First-principles data

LDA gives o-ZrO2 (Pca21) with 6.25 cation % Al filled layer by layer into adjacent cation planes stacked along [001] and compensating vacancies at 1.56% of the O positions (Pbcm-mediated uniform switching, O displaced through the metal planes, Zr30Al2O63 supercell, no external stress) (remark: the same calculation in r2SCAN+rVV10 missed its lab check; real films switch at far lower fields) an ideal coercive field from the steepest point of the switching energy profile, forward of 11.4 MV/cm and an intrinsic coercive field from the maximum slope of the switching path, backward of 11.4 MV/cm.

optB88-vdW on rev-vdW-DF2 geometries gives an ordered monolayer of the alcohol C4H10O (R-OH → RO* + H*, R = butyl, H* on a surface anion) on bare (010) facet of the β polymorph of Ga2O3 (coverage 4.37 molecules nm⁻², 3 per surface cell) (remark: not checked against measurements; the uncoated surface has a lower, rebuilt form; includes a rearrangement of the surface) a SAM formation energy per molecule vs the unfunctionalized surface and gas-phase precursor (negative if exothermic) of -2.27 eV.